Calculated properties

1. MoZrC2 (space group R3m): DFT (PBEsol) cell volume per atom 14.1 Å^3/atom
2. CoFe7N2 (space group I4/mmm): PET-OMat-S (machine-learned potential) minimum optical phonon frequency ω_min at the Γ point (imaginary modes negative) 89.20 cm-1
3. Hg7S3SeTe3 (space group R3m): HSE06 hybrid DFT formation energy from the elements -0.23 eV/atom
4. AlNiCoNb (space group F-43m): DFT (PBEsol) (remark: without LO-TO splitting) highest phonon wavenumber at q = 0 (without LO–TO splitting) 312 cm-1
5. Cu3AgO2 (space group P2), same cell size and shape as InCu3O2: r2SCAN meta-GGA mean nearest-neighbour distance 1.927 Å, average nearest-neighbor distance at the 2-coordinate Ag site 2.313 Å
6. zinc blende CoN, -3% [110] uniaxial strain: HSE06 hybrid DFT calculated E_g 0.00 eV
7. PtBa4 (space group Pm-3m): DFT (PBEsol) formation energy from the elements -0.35 eV/atom
8. Ba4Mg2BiAsSb2 (space group Pm): HSE12s+SOC calculated minimum vertical band gap 0.786 eV
9. PtRhLaCa (space group Amm2): DFT (PBEsol) formation energy from the elements -0.74 eV/atom
10. 1T-NbSe2 (space group P-3m1), under 2 GPa: rVV10 relative volume variation -4.150 %
11. TaCo2B2 (space group I4/mmm), -0.75% biaxial strain in the (110) plane: HSE03 cell volume per atom 9.3 Å^3/atom
12. CaSc2Rh3 (space group P4/mmm): DFT (PBEsol) c33 177.3 GPa, c44 47.32 GPa, polycrystalline Poisson's ratio ν (Hill average) 0.314, polycrystalline P-wave velocity 5.063 km s⁻¹, S-wave velocity of the polycrystalline material 2.638 km s⁻¹, θ_D from the mean sound velocity 341.0 K